Calculated properties

Pd5Ni2Sb (I4/mmm) / vdW-DF-cx / total magnetic moment per atom 0.16 μ_B/atom
Co5PdAl6 (Cmmm), uniaxially strained by +1.5% along [010] / DFT (PBEsol) / total magnetic moment per atom 0.10 μ_B/atom
Mg2MnCl6 (C2/m), FM / DFT (PBEsol) / total magnetic moment per atom 0.56 μ_B/atom
NpAlGa (P6_3/mmc) / HISS / total magnetic moment per atom 1.41 μ_B/atom
CrAu3 (Pm-3m), +2% biaxial strain in the (001) plane, other dimensions held / HSE06 hybrid DFT / total magnetic moment per atom 1.18 μ_B/atom
TiFe2In (P4/mmm), UUDD spin arrangement / DFT-LDA / total magnetic moment per atom 0.00 μ_B/atom
CrAu7 (P4/mmm) / HLE17 / total magnetic moment per atom 0.59 μ_B/atom
RuCo2Ir2ZnGa2 (P4mm) / rVV10 / total magnetic moment per atom 0.53 μ_B/atom
Ir2CoPt (P4mm), UUDD spin arrangement / DFT-LDA / total magnetic moment per atom 0.00 μ_B/atom
NpPd2Si2 (I4/mmm) / WC (remark: not the ground state) / total magnetic moment per atom 0.75 μ_B/atom
MnCo2Pd4Pt (Fmm2) / v2-sregTM / total magnetic moment per atom 1.21 μ_B/atom
K2BaMnV2O8 (P-3m1) / LAK / total magnetic moment per atom 0.36 μ_B/atom
La3MnFeSb3O14 (R-3m) / r2SCAN meta-GGA / total magnetic moment per atom 0.41 μ_B/atom
FeNi7B4 (Cmm2) / PBEsol+SOC / total magnetic moment per atom 0.15 μ_B/atom
CrAg3 (I4/mmm) / r2SCAN meta-GGA / total magnetic moment per atom 1.12 μ_B/atom
Fe2WCSn (P4/mmm), +2% isotropic strain within the (001) plane / HSE06 hybrid DFT / total magnetic moment per atom 0.84 μ_B/atom
CrAsSiO (Pmmn), 90° spiral magnetic order / HSE06 hybrid DFT / total magnetic moment per atom 0.00 μ_B/atom
Y2Co4Si3P (P4mm), FM / HSE06 hybrid DFT / total magnetic moment per atom 0.15 μ_B/atom
ScFeMo4 (C2/m) / r2SCAN meta-GGA / total magnetic moment per atom 0.33 μ_B/atom
MnRuIr4 (P2/m) / PBEsol+SOC / total magnetic moment per atom 0.27 μ_B/atom
BaSrCrNbO6 (F-43m), magnetic moments reversed on every other (001) plane / GAM / total magnetic moment per atom 0.00 μ_B/atom
Np2Pd2In (P4/mbm) / DFT-LDA (remark: not the ground state) / total magnetic moment per atom 1.51 μ_B/atom
CoNi2 (C2/m) / r2SCAN meta-GGA / total magnetic moment per atom 1.07 μ_B/atom
Ba2MnVO6 (Fm-3m), at p = 10 GPa / PBEsol+SOC / total magnetic moment per atom 0.21 μ_B/atom
MnFe3PtNi3 (Imm2), -0.5% biaxial strain in the (001) plane / r2SCAN meta-GGA / total magnetic moment per atom 1.89 μ_B/atom
Cu6Fe2SnS8 (P-4m2), +1.5% isotropic strain within the (001) plane / DFT (PBEsol) (remark: not the ground state) / total magnetic moment per atom 0.30 μ_B/atom
Ta2RuCo3Ni2 (Cmmm) / AM05 / total magnetic moment per atom 0.26 μ_B/atom
FrMnBi (P4/nmm), with the lattice vectors of FrMnSb / DFT (PBEsol) / total magnetic moment per atom 0.00 μ_B/atom
TiOsFeAl (F-43m), +3.6% biaxial strain in the (001) plane / DFT-LDA / total magnetic moment per atom 0.15 μ_B/atom
Fe5Co2Pt (R3m), (0001) biaxial strain, ε_∥ = +4.5%, ε_⊥ = 0 / r2SCAN meta-GGA / total magnetic moment per atom 2.40 μ_B/atom
Co2CuAl (P4/mmm) / LDA+SOC / total magnetic moment per atom 0.43 μ_B/atom
Pu4BiN3 (Pm-3m) / v2-sregTM / total magnetic moment per atom 2.48 μ_B/atom